Formula & Symmetry & Case & experimental value & Functional & Remark & Result \\
\hline
Ru4PdNi3Si4 & Pm & +1% uniaxial strain along [010] & - & DFT-r2SCAN & - & D(E) averaged from about 0.4 eV below to about 0.4 eV above E_F 0.670 states/eV per atom; strain energy per atom 0.916 meV atom⁻¹; σ (uniaxial, tension positive) 2.481 GPa \\
CsCl-type LiAg & - & - & - & PET-OMat-S (machine-learned potential) & without LO-TO splitting & highest phonon wavenumber at q = 0 (without LO–TO splitting) 307 1/cm \\
diamond cubic Si & - & - & smallest direct gap 3.4 eV (298 K, at Γ) & DFT-HSE06 & - & calculated E_g^dir 3.308 eV \\
tetragonal Zn₄GeSi₃Sb₈ & No. 81 & - & - & DFT (LDA) & - & mass density 5.399 g/cm3; avg. NN distance r_NN 2.586 Å; cell parameter a 6.003 Å; c-axis lattice parameter 11.88 Å; mean distance between the Sb site and its first-shell neighbors 2.592 Å \\
TaMo3Se8 & P-6m2 & -1.6% biaxial strain in the (0001) plane & - & PBE+D3(BJ) & - & ε_⊥ (normal to the (0001) plane) 0.606 % \\
orthorhombic CaCeCuO₄ & No. 39 & - & - & DFT-PBEsol & - & mean atomic volume 12.5 Å3/atom \\
Cd & Fm-3m & at 8 GPa & Cd (P63/mmc) at ambient pressure: bulk modulus 48 GPa (polycrystal) & DFT-PBE & - & bulk elastic modulus 85 GPa \\
tetragonal MnFeNi₆ & No. 123 & ε_biax = -1% in the (001) plane & - & MEAM (force field) & - & mean atomic volume 11.2 Å3/atom \\
tetragonal SnSi₂C₃ & No. 119 & - & - & HSE06@PBE & - & calculated E_g^dir 2.637 eV \\
monoclinic BaPSe₃ & No. 14 & [001] axis strained uniaxially by +1.6% & - & PET-OMat-S (machine-learned potential) & - & strain energy per atom 0.951 meV atom⁻¹; σ (uniaxial, tension positive) 0.581 GPa \\
cubic V₄GaS₈ & - & [001] axis strained uniaxially by +2.4% & - & CHGNet 0.3.0 (machine-learned potential) & - & strain energy per atom 1.147 meV atom⁻¹; σ (uniaxial, tension positive) 0.928 GPa \\
monoclinic In₃AlN₄ & No. 6 & uniaxial ε_[010] = -2.25%, ε_⊥ = 0 & - & PET-MAD-S 1.6 (machine-learned potential) & - & strain energy per atom 5.777 meV atom⁻¹; σ (uniaxial, tension positive) -5.889 GPa \\
monoclinic Ga₄PAs₃ & No. 6 & - & - & DFT-PBEsol & - & minimum distance from As to its nearest neighbors 2.430 Å; longest As–neighbour distance in the first coordination sphere 2.461 Å \\
monoclinic NaTi₂V₃O₈ & No. 8 & - & - & DFT-r2SCAN & - & net magnetization 0.14 μ_B/atom \\
Ta2VNb3C6 & C2/m & +1.5% biaxial strain in the (100) plane & - & DFT-r2SCAN & - & cell parameter a 13.62 Å; b lattice parameter 3.182 Å; c-axis lattice parameter 6.357 Å; mass density 9.466 g/cm3; avg. NN distance r_NN 2.179 Å; minimum distance from V to its nearest neighbors 2.182 Å \\
monoclinic Ga₃Al₅N₈ & No. 8 & ε_biax = -1% in the (001) plane & - & DFT-PBE & - & hole effective mass (harmonic mean over directions) 0.646 m0 \\
trigonal Ta₂WC₃ & No. 164 & - & - & PET-OMat-S (machine-learned potential) & - & arithmetic mean of the Voigt and Reuss shear moduli 169.1 GPa; Hill-averaged Young's modulus 435.1 GPa; elastic stiffness constant C11 554.0 GPa; elastic stiffness constant C12 210.9 GPa; elastic stiffness constant C13 259.2 GPa; elastic stiffness constant C33 490.1 GPa \\
trigonal Hf₂Zr₂S₃Se₅ & No. 156 & (0001) biaxial strain, ε_∥ = +3%, ε_⊥ = 0 & - & PW91 & - & hole effective mass (harmonic mean over directions) 0.336 m0 \\
orthorhombic Al₈P₇As & No. 25 & uniaxial ε_[010] = +2%, ε_⊥ = 0 & - & PBE0@PBE & - & calculated E_g^dir 2.825 eV \\
Ge2SiC & P-4m2 & -1% biaxial strain in the (001) plane & - & PET-MAD-S 1.6 (machine-learned potential) & - & mean atomic volume 16.2 Å3/atom \\
tetragonal Ba₂ZrTiO₆ & No. 123 & [001] axis strained uniaxially by +2% & - & PET-OMat-S (machine-learned potential) & - & strain energy per atom 3.955 meV atom⁻¹; σ (uniaxial, tension positive) 4.344 GPa \\
ScGaN2 & P3m1 & - & - & PET-OMAD-S (machine-learned potential) & - & formation energy per atom -1.13 eV atom⁻¹ \\
monoclinic Ge₃Sn₂Te₅ & No. 12 & - & - & DFT-PBEsol & doubtful: the gap is so narrow that the bands may be crossed or inverted & calculated E_g^dir 0.092 eV \\
monoclinic CdZnTe₂ & No. 8 & ε_biax = -1.5% in the (001) plane & - & bond-order (force field) & - & mean atomic volume 30.1 Å3/atom \\